DFT results

InAlP₂ (space group #122), tin substituting for indium (SnIn), in the growth that favours it most
functional: r2SCAN with HSE06 band edges
remark: further charges may be stable
midgap formation energy: 0.16 eV

(010)-oriented Sr₂Ag(AsO₄)₂ surface (space group #12), outermost layer half a layer of O, subsurface Sr₂AgAs₂O₄
functional: r2SCAN meta-GGA
sphere-integrated magnetisation of the outermost silver atoms: 0.00 μ_B

BaCuO2 (space group Cmcm), (001) surface, ending in BaCuO2 over BaCuO2, pattern: 2 of 2 that end so
functional: r2SCAN meta-GGA
surface formation energy: 0.8 J/m2

pentahydroborite (CaB₂O(OH)₆·2H₂O), (001) face, outermost layer H, subsurface OH, from the bulk band edges
functional: HSE06 hybrid DFT
ionization potential: 7.2 eV

CaGe(BO₃)₂ (space group #148), fluorine substituting for oxygen (FO), in the growth that favours it most
functional: r2SCAN with HSE06 band edges
midgap formation energy: 1.28 eV

(101)-oriented Sr₂Ca₂P₂O surface (space group #139), outermost layer half a layer of CaO, subsurface Sr, from the bulk band edges
functional: r2SCAN meta-GGA
ionization potential: 2.6 eV

(110)-oriented Pt₃In₇ surface (space group #229), outermost layer half a layer of In, subsurface Pt
functional: r2SCAN meta-GGA
scalar surface stress ½ Tr f (positive if tensile): 0.0 N/m

rhombohedral lithium tantalate, oxygen vacancy migration, doubly positive
functional: HSE06 hybrid DFT
remark: not checked against measurements
migration energy for a single jump over the second-shortest distance (2.79 Å): 1.11 eV

(001)-oriented Sr₂ZnN₂ surface (space group #139), outermost layer Sr, subsurface N, from the bulk band edges
functional: HSE06 hybrid DFT
remark: The ionisation energy lies outside the usual range, so it may be wrong
ionization potential: 2.1 eV

Ca₅ZnO₆ (space group #12), calcium self-interstitial (Caᵢ)
functional: DD-RSH-CAM
remark: further charges may be stable
trap level Et − Ev (2+/+): 5.54 eV
trap depth Ec − Et (2+/+): 1.03 eV

monoclinic Nb6C5 (space group C2/m), (131) surface, ending in Nb6C5 over Nb6C5
functional: r2SCAN meta-GGA
surface formation energy: 1.9 J/m2

(011)-oriented Sb₂F₇ surface (space group #11), outermost layer half a layer of F, subsurface half a layer of F and F
functional: r2SCAN+rVV10
scalar surface stress ½ Tr f (positive if tensile): 0.1 N/m

Ca₂VO₄Cl (space group #57), hydrogen interstitial (Hᵢ)
functional: r2SCAN with HSE06 band edges
free-to-bound emission linewidth at 300 K (hole capture in charge state 0): 0.74 eV

Mg₂ZnSe₂S (space group #36), selenium vacancy (VSe), in the growth that favours it most
functional: r2SCAN with HSE06 band edges
formation energy at the VBM for charge state +2: -1.32 eV
formation energy at the VBM for charge state +1: 0.86 eV
formation energy at the VBM for charge state 0: 2.66 eV
formation energy at the VBM for charge state -1: 6.12 eV
formation energy at the VBM for charge state -2: 9.96 eV

wurtzite-derived Mg₂PN₃, oxygen substituting for nitrogen (ON), site 8b at 0.14 0.2 0.55, in the growth that favours it most
functional: r2SCAN with HSE06 band edges
midgap formation energy: 1.13 eV

Ni₂Cu₈Au (space group #12), neutral gold vacancy (VAu), Au-rich
functional: r2SCAN meta-GGA
E_f (unrelaxed): 1.49 eV
Δμ_tot: 0.0 μ_B